Simulation summary

Au6RhZr2(100) [C2/m, No. 12], film 12.0 angstroms in thickness / WC (remark: doubtful: it includes the strain energy of another functional's geometry) / surface energy per unit area: 1.46 J/m2
WCrCN(11-20) [P3m1, No. 156], film 7.0 angstroms in thickness / DFT-PBEsol / avg. NN distance r_NN: 1.988 Å / film thickness (nucleus to nucleus): 5.512 Å / smallest interatomic separation: 1.885 Å